SrZrPd2 in No. 123, (001) in-plane biaxial strain of -0.5% / rev-vdW-DF2 / lowest ω_opt(Γ) (< 0 if imaginary): 67.94 cm^-1
TiRhSb in No. 216, lattice parameters set to TiRhBi values / HLE17 / calculated minimum direct band gap: 1.343 eV